When a surface Al atom (bonded to F and 3 O; 1.6 Å below the adsorbate-free surface's top heavy atom) beside intact adsorbed H2O2 on non-crystalline Al2O3 carrying 7.2 fluorine atoms per nm² of surface (coverage = 0.90/nm2) is calculated with PBEsol ΔSCF on r²SCAN+rVV10 geometries (remark: its lab check passed, but had no case like this; one small patch, and a learned potential made the glass; the surface is metastable, as it has a lower form; a bond of the surface opens), the ΔE_B(Al 2p3/2) relative to the substrate line is -0.10 eV.
When a surface Al atom (bonded to F and 3 N; 1.8 Å below the adsorbate-free surface's top heavy atom) beside reacted ZnEt2 (split into C2H5Zn (on F) and C2H5 (on Al)) on partially F-terminated AlN(0001) (three F to every four top Al atoms) (coverage = 1.00/nm2) is calculated with HSE06 ΔSCF on r²SCAN+rVV10 geometries (remark: its lab check passed, but had no case like this; the slab has an unscreened polarization field; the slab's own field lowers the top's lines by roughly 0.55 eV against the substrate's; other products may be lower), the ΔE_B(Al 2p3/2) relative to the substrate line is -0.01 eV.